Computed values

formula & symmetry & case & method & remark & energy of substitution [eV] \\
\hline
MoIr3 & P63/mmc & Mn substituting for Mo, 1 in 6 & LDA & doubtful: it includes the strain energy of another functional's geometry & 1.06 \\
KEuPdO3 & C2/m & Sr substituting for Eu, 1 in 6 & r2SCAN & doubtful: the cell isn't fully relaxed & 1.56 \\
SrZrPI & R3m & Ca dopant on a Sr site, 1 in 7 & HSE06 & doubtful: it includes the strain energy of another functional's geometry & 0.01 \\
ZnAl2Se3Te & P1 & Cu dopant on a Zn site, 1 in 5 & r²SCAN+D3(BJ) & doubtful: it includes the strain energy of another functional's geometry & 1.69 \\
RbK2Ag3Sb2 & R-3m & Cd dopant on an Ag site, 1 in 12 & r2SCAN & doubtful & 0.62 \\
AgAlSSe & I212121 & Ga substituting for Al, 1 in 8 & r²SCAN+D3(BJ) & - & 0.95 \\
Ti3Mn8Ga & P3m1 & Mg substituting for Ti (next to 12 Mn and 4 Ti), 1 in 9 & MS-B86bl & doubtful: it includes the strain energy of another functional's geometry & 1.51 \\
BaTa4O6 & P4/mmm & K dopant on a Ba site, 1 in 4 & MACE-MPA-0 (machine-learned potential) & - & 0.66 \\